DFT results

GGA-PBEsol gives VPd2 (space group Immm) (remark: without LO-TO splitting) a highest optical phonon frequency at Γ of 231 cm⁻¹.

WC gives Ta8Al2SiGe (space group P422) an average DOS within approximately ±0.4 eV of the Fermi level of 0.624 states/eV per atom.